First-principles data

1. aqueous [Al(C8H4O4)(H2O)4]⁺, octahedral, singlet, ligand bound by 2 carboxyl O; ligand, in any protonation state: phthalate: B3LYP-D4/C-PCM with no outer waters Al–O(carboxyl) bond length 1.825 Å, shortest aluminum–water bond length 1.937 Å, longest Al–O(H2O) bond 1.951 Å